## K2CaPb(CO3)2F2 (space group Pmm2)
rev-vdW-DF2 results
theoretical least direct gap: 3.79 eV

## RbNi2P2 (space group I4/mmm)
r2SCAN, from the Fermi surface results
mean plasma frequency: 4.75 eV

## BeCl2 (space group P42/nmc), temperature: 300
r2SCAN+rVV10 results
lattice thermal conductivity along c at 300 K by the Boltzmann equation in r2SCAN: 1.10 W/(m K)

## GaAl3Sb4 (space group P-43m)
r2SCAN's bands fitted to HSE06's (with spin-orbit coupling) results
band gap of the bands used, in HSE06 with spin-orbit coupling: 0.90 eV

## Ba3Nb6Si4O26 (space group P-62m)
HSE06 results
theoretical least direct gap: 3.87 eV

## Ca2OBr2 (space group P21/c)
r2SCAN results
volume: 24.7 Å³ per atom

## Cs2Au (space group Pbcn), wavelength: 1550, thickness: 10
r2SCAN, from the optical spectrum results
plasma energy of the free electrons: 1.31 eV

## Ti3Nb4MoC8 (space group P-4m2)
r2SCAN results
formation energy: -0.71 eV per atom

## TiNb2(01-14) slab (space group P-3m1)
r2SCAN+rVV10 results
work function: 4.59 eV

## InGa5N4 (space group P3m1)
r2SCAN results
density: 6.34 g/cm³
energy above competing phases: 128 meV/atom
cohesive energy: 3.97 eV/atom
states at Fermi level: 0.21 per eV per atom

## Ge3Se4 (space group R-3m)
optB86b-vdW results
volume: 22.3 Å³ per atom

## InGe2Se (space group P3m1)
HSE06+D3 results
theoretical band gap with spin-orbit coupling: 0.84 eV
energy above competing phases: 11 meV/atom

## InAlAs2 (space group R3m)
HSE06 results
magnetic moment: 0.00 μB per atom

## ZnBe2Te3(010) slab (space group Cc)
r2SCAN results
ionization energy: 5.44 eV

## MoB2S4 (space group R3m), temperature: 300
Boltzmann equation in r2SCAN+rVV10 results
mean width of the phonons, as a share of their frequency, in r2SCAN with dispersion forces at 300 K: 0.2 %
share of the lattice thermal conductivity that is tunnelling between modes at 300 K by the Boltzmann equation in r2SCAN: 0.00 %

## La2Ti2O5S2 (space group I4/mmm)
HSE06 results
theoretical least direct gap: 2.07 eV
theoretical band gap with spin-orbit coupling: 1.99 eV